Computed values

* CuGePS (R3m), Mg on Cu's site: r2SCAN with HSE06 band edges donor level (+1/0) above E_v 0.62 eV, donor ionization energy (+1/0) 0.03 eV